Calculated properties

Compound; Symmetry; System; Theory; Remark; Result
TiPd2; I4/mmm; -; OFR2; -; "density of states within about 0.2 eV of the Fermi energy 0.679 states/eV per atom; mean Fermi speed 3.296 10⁵ m/s"
MgPt5Sn; P4/mmm; -; DFT-PBEsol; -; "density of states within about 0.2 eV of the Fermi energy 0.668 states/eV per atom; Hill-averaged shear modulus GH 74.72 GPa; E_VRH 198.1 GPa; c11 261.3 GPa; c12 164.2 GPa; c13 148.5 GPa"
Al2SnGeO7; Cm; -; r2SCANh; -; calculated lowest direct band-gap energy E_dir 4.454 eV
FeTeCl7; P1; at a pressure of 2 GPa; DFT (LDA); -; net spin moment 0.6 Bohr magnetons per atom
Zr2Ti2Ru3N7; R3m; ε_biax = -1% in the (0001) plane; DFT-HSE06; -; volume 10 Å³ per atom
Na2Hg2CaBi2; R-3m; ε_biax = +1% in the (0001) plane; DFT-r2SCAN; -; "density of states within about 0.2 eV of the Fermi energy 0.318 states/eV per atom; strain energy 1.161 meV/atom; average in-plane stress (σxx + σyy)/2 (tensile > 0) 0.654 GPa"
ScBiS3; R3c; ε_biax = +2% in the (0001) plane; DFT-HSE06; -; "calculated lowest direct band-gap energy E_dir 2.625 eV; strain energy 5.624 meV/atom; average in-plane stress (σxx + σyy)/2 (tensile > 0) 1.971 GPa"
Zr4ZnC2Bi; P-6m2; -; SOGGA; doubtful: it includes the strain energy of another functional's geometry; ΔEf -0.6 eV atom⁻¹